DFT (r2SCAN) run on Ca3AgSn3 intermetallic [Imm2, orthorhombic] finished: phonon-limited resistivity at 300 K along the most conductive direction (r2SCAN) = 49.73 μΩ cm, ratio of the largest to the smallest principal resistivity calculated with r2SCAN = 25.56, phonon-limited resistivity at 77 K from the Ziman formula (r2SCAN) = 19.20 μΩ cm, temperature coefficient of resistivity (TCR) due to electron-phonon scattering at 300 K = 0.343 % per K, τ_Drude (300 K, r2SCAN) = 7.3 fs, intraband plasma energy at the r2SCAN level = 2.74 eV